A neutral vacant Hf site in HfTiVN3 (P3m1, #156) (24 atoms per supercell) was studied in TPSS, where its N(E) within ~0.4 eV of E_F equals 0.405 states/eV per atom. Li2ScTaS4 (P2/m) was studied in GGA-PBE, where its N(E) within ~0.4 eV of E_F equals 0.338 states/eV per atom. A substitutional Cr impurity at the vanadium site in ScVSi2S2 (P4mm, #99) (1-in-4 replacement) was studied in PW91, where its N(E) within ~0.4 eV of E_F equals 0.438 states/eV per atom, its spin polarization around the Fermi energy equals 29.89 %, its net spin magnetic moment per cell equals 3.304 μ_B and its max. atomic spin moment m_s equals 2.143 μ_B. Within GGA-PBE, Hf4WC5 (R-3m, #166) is found to have a N(E) within ~0.4 eV of E_F of 0.204 states/eV per atom. Within GGA-PBEsol, Ge5C3 (Cm) is found to have a N(E) within ~0.4 eV of E_F of 0.129 states/eV per atom. Within r²SCAN, AlB2-type yttrium diboride is found to have a N(E) within ~0.4 eV of E_F of 0.293 states/eV per atom. Within vdW-DF-cx, fluorite-type CoSi2 (Fm-3m) is found to have a N(E) within ~0.4 eV of E_F of 0.365 states/eV per atom. Within r²SCAN, TaVC2 (R-3m, #166) is found to have a N(E) within ~0.4 eV of E_F of 0.409 states/eV per atom.